Computed values

aluminum niobate (AlNbO₄) (space group Pbcn), neutral Nb on the Al site (Nb_Al), 48-atom cell, μi = μi(pure element); r2SCAN+D3(BJ)-ATM (remark: doubtful: it includes the strain energy of another functional's geometry); formation energy 3.14 eV
Sb2 Se2 Te1, neutral Sb monovacancy (V_Sb) (next to 3 Se and 3 Te) in a sheet, 35-atom cell, μi = μi(pure element); DFT (LDA); formation energy 2.00 eV